First-principles data

| crystal | symmetry | functional | result |
|---|---|---|---|
| Ni3RuIr3 | P63/m | r²SCAN | unsigned on-site spin magnetic moment (Ni, w/ SOC) 0.55 μ_B; unsigned on-site spin magnetic moment (Ir, w/ SOC) 0.16 μ_B; total spin magnetization with SOC 2.02 μB per formula unit |
| trigonal Rb₃SrCd₂Cl₉ | P-3m1 | r2SCAN+rVV10 shifted to the HSE06 gap | RI (long-wavelength limit) 1.68; ε∞ 2.82; real refractive index (589 nm) 1.71; long-wavelength Δn 0.002; birefringence Δn at 589 nm 0.001; constringence 39 |
| monoclinic Mn₂Pd₈In | C2/m | r²SCAN | average Bader volume of Mn 11.1 Å3; average Bader volume of Pd 16.4 Å3; average Bader volume of In 14.6 Å3 |
| rhombohedral La₈C₃NCl₄ | R-3m | r²SCAN | wavelength at the reflectance minimum 560 nm; R_min at the reflectivity dip 17 % |